{"compound": "BaCr2(P2O7)2", "space_group": "P-1, triclinic", "system": "temperature: 600, mass of: Ba, mass: 24.0", "method": "Boltzmann equation in r2SCAN+U, with Ba's mass set to 24", "mean width of the phonons, as a share of their frequency, at 600 K by the Boltzmann equation in r2SCAN+U, with one element's mass changed [%]": 2.54, "share of the lattice thermal conductivity that is tunnelling between modes at 600 K by the Boltzmann equation in r2SCAN+U, with one element's mass changed [%]": 14.08, "share of the heat-carrying phonons' scattering that is by four-phonon collisions at 600 K by the Boltzmann equation in r2SCAN+U, with one element's mass changed [%]": 11.9, "free path beyond which half of the heat is carried at 600 K by the Boltzmann equation in r2SCAN+U, with one element's mass changed [nm]": 25.1}